{"compound": "amorphous SiO2 with 4.1 OH per nm²", "system": "reaction O-H* + MoCl5 → O-MoCl4* + HCl at a full inhibitor layer of 1,2,4-triazole (bound by triazole + OH* → C2H2N3* + H2O; 3.4 per nm²), 1.45 nm² cell", "method": "HSE06-D3(BJ)//r2SCAN+rVV10", "remark": "not checked against measurements; one patch of a glass that a learned potential made; the slab has a lower form", "apparent barrier (transition state vs. separated reactants) [eV]": 2.25, "E_TS − E_IS, with the adsorbed state as initial state (IS) [eV]": 3.78, "E_TS(inhibited) − E_TS(uninhibited), each at its best site [eV]": 2.76, "adsorbed-product state energy with respect to the isolated reactants [eV]": 0.38, "reaction energy including product desorption, relative to the separated reactants [eV]": 0.83}
{"compound": "decomposition of adsorbed CH2OH to adsorbed CH2 and adsorbed OH on the Rh(111) surface", "method": "optB88-vdW//rev-vdW-DF2", "remark": "the same calculation in rev-vdW-DF2 missed its lab check", "forward barrier E_a,fwd, referenced to the adsorbed reactant [eV]": 0.92}
{"compound": "otherwise H-covered Ge(001)-2×1, with its top layer of Si", "system": "band of the bend of H bonded to two Si (the lower in wavenumber of 2 such; one mode per cell) at the reacting site after the step Cl* + H* → HCl(g) (with both atoms from the first of two neighbouring top atoms that aren't dimerised (SiH-Cl and SiH-H); each site atom also has an outer H), 2.6 nm² cell", "method": "PBEsol", "remark": "the product may have lower forms", "harmonic vibrational wavenumber ν̃ [cm^-1]": 511}
{"compound": "interstitial O in amorphous In-Ga-Zn oxide (In:Ga:Zn = 2:3:1)", "system": "at a site where it rests at charge 0 as a peroxide ion, with O bonded to In at 2.13 Å, In at 2.19 Å, and O bonded to Ga at 2.00 Å, Zn at 2.01 Å", "method": "HSE06", "remark": "a learned potential made the glass; not checked against measurements, and a related check on crystals missed; one site in one model", "(0/2−) defect level above the top of the valence band [eV]": 1.83}
{"compound": "single Li atom on freestanding pristine monolayer 1H-MoSe2", "method": "HSE06+rVV10 on r2SCAN+rVV10 geometries", "remark": "not checked against measurements", "penetration barrier through the sheet from the landing site [eV]": 2.45}
{"compound": "Re2Al", "space_group": "No. 139", "system": "point defect Re_i", "method": "r²SCAN", "remark": "not checked against measurements; a lower path may exist", "migration volume ΔV_m along [001] [Å³]": 0.2, "Vineyard attempt frequency along c [THz]": 37, "magnitude of the imaginary frequency at the saddle point along c [THz]": 2.3}
{"compound": "gas-phase ligand exchange between InCl3 and Al(C2H5)3 to form In(C2H5)Cl2 and Al(C2H5)2Cl", "method": "transition-state theory with Eckart tunneling on ωB97M-V//ωB97X-D3(BJ)", "remark": "not checked against measurements; in ωB97M-V at 300 °C it's limited by collisions, so only an upper bound; part of the path wasn't followed, so the barrier may be higher; overstated, as the saddle lies below the reactants", "log10 of the reaction efficiency k/k_coll at 100 °C in the high-pressure limit": 0.0, "log10 of the reaction efficiency k/k_coll at 200 °C in the high-pressure limit": 0.0, "log10 of the reaction efficiency k/k_coll at 300 °C in the high-pressure limit": 0.0, "log10 of the reaction efficiency k/k_coll at 400 °C in the high-pressure limit": 0.0}
{"compound": "aqueous cleavage of the Hf-O bond of Hf(OH)3-OHf(OH)3 (a cluster model of HfO2) by oxalic acid", "system": "3 further explicit waters, etchant at 1 mol/L, a path on which the metal first binds the new group", "method": "PBE0-D3(BJ)/SMD//B3LYP-D4", "remark": "this method missed its lab check; the change with temperature is unreliable; rough, as its top isn't a saddle; the metal has fewer neighbors than in many solids, so may react far more easily than its film; the metal may hold too few waters; ωB97M-V's barriers on metals are below measured ones; forms with a further bridge, which can be much lower, were left out", "log10(k_Eyring/s⁻¹) per bond at 80 °C with 1 mol/L etchant": 4.8}
{"compound": "isolated neutral Rb–Mo atom pair", "system": "lowest electronic state found, the interaction energy over the bare nuclei's repulsion", "method": "scalar-relativistic r2SCAN", "remark": "not checked against measurements", "φ(r = 0.3 Å)": 0.129, "φ(r = 0.4 Å)": 0.0810, "φ(r = 0.45 Å)": 0.0659, "φ(r = 0.5 Å)": 0.0523, "φ(r = 0.6 Å)": 0.0343, "φ(r = 0.7 Å)": 0.0239}
{"compound": "V_O + H near the interface of a-SiO2 on a-InGaZnO4 (model 2)", "system": "1.3 Å into the amorphous InGaZnO4 from interface 2", "method": "r²SCAN", "remark": "one site in one model; a lower structure may be missing; the passivant doesn't stay bonded at the defect; its depth differs with its charge; not checked against measurements", "binding energy of H relative to a free H atom (positive if bound), Fermi level at the VBM of amorphous InGaZnO4 [eV]": 5.20, "energy gain on capture of a free H atom (positive if bound), Fermi level at the centre of the a-InGaZnO4 gap [eV]": 4.44, "hydrogen binding energy (positive when bound, relative to the free atom) for E_F at the bottom of the conduction band of amorphous InGaZnO4 [eV]": 3.69}
{"compound": "polar orthorhombic ZrO2 (space group Pca2_1) with 3.12% of the cations replaced by Ca and 6.25% by Nb", "system": "stress-free, one quasi-random Zr29Nb2CaO64 cell, single domain, axis 1 the long one and 3 along the polarization as counted from fluorite", "method": "LDA", "remark": "not checked against measurements", "second-order elastic constant C11 [GPa]": 391, "second-order elastic constant C22 [GPa]": 383, "second-order elastic constant C33 [GPa]": 362, "second-order elastic constant C23 [GPa]": 130, "second-order elastic constant C13 [GPa]": 125, "second-order elastic constant C12 [GPa]": 161}
{"compound": "first transition state for Si–Ge bond cleavage in SiH2F-GeH3 (SiGe cluster model) by HF in water", "system": "3 further explicit waters, etchant at 1 mol/L, associative path; at this point: Si-F forms and H transfer", "method": "ωB97M-V/SMD//B3LYP-D4", "Wiberg bond index of the Si–Ge bond to the leaving group": 0.97, "charge of the central Si in Knizia's intrinsic atomic orbital scheme [e]": 0.95, "partial charge on the leaving germanium from intrinsic atomic orbital analysis [e]": 0.19, "Si-F Wiberg bond order (forming bond)": 0.15}
{"compound": "a-In–Ga–Zn–O with cation ratio In:Ga:Zn = 1:3:6", "system": "Zn atom (bonded to 3 O and 1 H; to 4 O without the defect; 1.72 Å from the defect) at an O vacancy holding two H (charge 0; as two H on metals; the missing O was bonded to 1 Ga and 3 Zn; nearest metals Zn at 2.0 Å, Zn at 2.1 Å, Ga at 2.6 Å, Zn at 2.8 Å and Zn at 3.3 Å)", "method": "HSE06 on r2SCAN geometries", "remark": "such values missed their lab check; a learned potential made the glass", "zinc-67 quadrupolar coupling C_Q [MHz]": -20.0}
{"compound": "the reaction cyclo[C(CH2CH3)(SiCl3)CHCHCHCH]* → cyclo[C(CH2CH3)(SiCl2)CHCHCHCH]* + Cl* on Si-terminated IrSi(011) (axes b < a < c)", "method": "RPBE//rev-vdW-DF2", "forward barrier E_a,fwd, referenced to the adsorbed reactant [eV]": 2.37, "apparent activation energy relative to the gas-phase reactant [eV]": 2.27}
{"compound": "amorphous Al2O3 with 7.2 OH/nm²", "system": "reaction [C2H3O2]* + AlMe2(OiPr) → Me* + [C2H3O2]AlMe(OiPr)* (AlMe2(OiPr) = isopropoxodimethylaluminium) at a full inhibitor layer of acetic acid (bound by AcOH + OH* → C2H3O2* + H2O; 5.4 per nm²), less one molecule per cell,, 1.11 nm² cell", "method": "r2SCAN+rVV10", "remark": "an unconfirmed saddle; one patch of a glass that a learned potential made; the reference layer relaxed to a lower form; the slab has a lower form", "shorter of the two Al-O distances involved in the reaction at the transition state [Å]": 1.84, "TS Al···O distance, longer reacting contact [Å]": 1.99, "shorter of the two C-Al distances involved in the reaction at the transition state [Å]": 2.16, "TS C···Al distance, longer reacting contact [Å]": 2.28}
{"compound": "hydroxylated cubic bixbyite In2O3(111) at a bridging OH coverage of 3.4 per nm²", "system": "band of the symmetric Mo-O stretch of O bonded to In and Mo (mixed with the skeletal bend at In bonded to six O; one mode per cell) at the reacting site after the step O-H* + MoO2Cl2 → O-MoO2Cl* + HCl, 1.8 nm² cell", "method": "rev-vdW-DF2", "remark": "not checked against measurements; the product may have lower forms", "out-of-plane IR intensity per cell [km/mol]": 81}
{"compound": "the reaction Al(C2H5)3Cl* + CoCl* → Al(C2H5)2Cl* + Co(C2H5)Cl* on Al/Co-terminated CoAl(110)", "method": "harmonic transition-state theory on optB88-vdW//rev-vdW-DF2", "remark": "the same calculation in rev-vdW-DF2 missed its lab check on barriers; the program warned about an electronic state; the path may rise further; the barrier may be far too high, as the path may not begin at the reactant's lowest pose; only an estimate, as no saddle converged; further bonds break past the saddle", "log10 of the forward rate constant in s⁻¹ at 200 °C, per site at unit coverages": 4.4, "log10 of the forward rate constant in s⁻¹ at 300 °C, per site at unit coverages": 6.2, "log10 of the forward rate constant in s⁻¹ at 400 °C, per site at unit coverages": 7.6, "log₁₀(k_−1/s⁻¹), reverse step, per site with θ = 1 for each reacting adsorbate, T = 300 °C": -0.8}
{"compound": "a 4-atom Ni cluster on Ag(111)", "system": "lowest form found, unreacted with the surface", "method": "RPBE", "remark": "the same calculation in r2SCAN+rVV10 missed its lab check", "per-atom dissociation energy of the supported cluster into isolated adatoms [eV]": 0.75, "detachment energy of one atom to an isolated adatom [eV]": 1.10, "energy per atom relative to the bulk metal [eV]": 1.34, "average binding energy per atom of the supported cluster, free-atom reference (positive = bound) [eV]": 2.80, "splitting energy into 2-atom + 2-atom adsorbed clusters [eV]": 1.63}
{"compound": "diamond cubic Si", "space_group": "No. 227", "system": "point defect Nb_Si, in its lowest form at each charge", "method": "r²SCAN", "lowest principal elastic dipole moment at charge 0 (positive sign: defect expands the lattice) [eV]": 5.0, "intermediate principal elastic dipole component, charge 0 (sign convention: positive = expansive) [eV]": 5.0, "largest principal value of the elastic dipole tensor in charge state 0 (positive for lattice expansion) [eV]": 8.1}
{"compound": "hydrogen interstitial defect in a-Ga-Zn-O, Ga/Zn = 2/1", "system": "168-atom sample no. 3", "method": "DD-PBE0", "remark": "a learned potential made the glass; not checked against measurements", "depth of the (+1/-1) level below the conduction band edge with each charge state at its most stable site and only the hydride counted at -1 [eV]": 0.19, "E_C − ε(+1/-1) with each charge state at its lowest-energy site [eV]": 0.33}
{"compound": "bare copper(111)", "system": "reaction [C2H3O2]* + Ta(NMe2)5 → NMe2* + [C2H3O2]Ta(NMe2)4* (Ta(NMe2)5 = pentakis(dimethylamido)tantalum) at a full inhibitor layer of acetic acid (bound by AcOH → C2H3O2* + ½ H2; 6.7 per nm²), less one molecule per cell,, 1.48 nm² cell, gas at 10 Pa", "method": "transition-state theory on optB88-vdW//r2SCAN+rVV10", "remark": "not checked against measurements; a product has no bond to the surface, and might desorb; a surface atom is drawn up, over an unknown barrier; from a constrained structure, not a true saddle; the constraint may raise the top; the product can fall back, so it assumes a further step that takes 1 s; with estimated vibrations", "log10 of the net rate per site in s⁻¹ at 150 °C, ignoring competing reactions": -7.5, "log10 of the net rate per site in s⁻¹ at 250 °C, ignoring competing reactions": -6.4, "log10 of the net rate per site in s⁻¹ at 350 °C, ignoring competing reactions": -6.2}
{"compound": "hydrated C3H4O3²⁻ ion in solution", "system": "singlet; ligand, in any protonation state: L-lactate", "method": "B3LYP-D4/C-PCM with no outer waters", "zero-point vibrational energy [kJ/mol]": 180.1}
{"compound": "Ir", "space_group": "No. 225", "system": "freestanding 1.09 nm (110) film, 8 atomic layers, with 9.5 F atoms/nm² adsorbed in an ordered layer on the top face, 300 K, current along [001]", "method": "r²SCAN", "remark": "not checked against measurements; magnetic here, unlike the bulk, perhaps spuriously; functionals differ widely on its moments; for the clean film: a lower magnetic state may have been missed", "G_bal/G_bal,clean along the same crystal direction": 0.657}
{"compound": "cubic BAs", "space_group": "F-43m", "system": "Sb on B's site, charge +2, atom: As with 3 B at 2.05 Å and 1 Sb at 2.46 Å, 2.5 Å from the defect", "method": "PBEsol ΔSCF on r2SCAN geometries", "remark": "such values missed their lab check", "As 3d core-electron binding energy shift (ΔCEBE) relative to the pristine lattice [eV]": 1.22}